{"compound": "ScTi3N4", "space_group": "Pm-3m", "system": "on the lattice of ScIn3N4", "method": "PET-OMAD-S (machine-learned potential)", "longitudinal speed of sound in a polycrystal [km/s]": 7.189, "transverse speed of sound in a polycrystal [km/s]": 4.630, "elastic Debye temperature [K]": 656.2}
{"compound": "ordered PbS0.25Se0.75", "space_group": "P4/mmm", "system": "[001] axis strained uniaxially by -4.5%", "method": "DFT (r2SCAN)", "volume [Å³ per atom]": 27.7}